[r2SCAN] BiCScY2 (P4/mmm): electric field gradient Vzz at C = -0.27 ×10²¹ V/m², EFG asymmetry parameter η at the C site = 0.00, electric field gradient Vzz at Bi = -18.7 ×10²¹ V/m², EFG asymmetry parameter η at the Bi site = 0.00, size of the Bi NMR quadrupolar coupling CQ = 191 MHz, position of the highest-frequency peak in the bismuth NQR spectrum = 31.8 MHz
[r2SCAN+rVV10] AsSn3Te2 (I4/mmm): density of states at the Fermi level with spin-orbit coupling = 0.49 per eV per atom
[r2SCAN] Chevrel-phase Mo6S8Tl: plasma frequency = 1.40 eV, r.m.s. Fermi speed = 1.49 ×10⁵ m/s, ρλ = 40.2 ×10⁻¹⁶ Ω m², ħω_p,min = 1.37 eV, maximum Drude plasma frequency = 1.41 eV, electrical resistivity times electron mean free path (ρ·λ) for transport along the best axis = 39.0 ×10⁻¹⁶ Ω m²
[r2SCAN+rVV10] Rb2(C6HO4Cl2)2(C6H2O4Cl2)·6H2O (P-1): mh at 19° to the (001) plane normal = 1.7 m0, hole effective mass along a direction 19° from [110] = 4.6 m0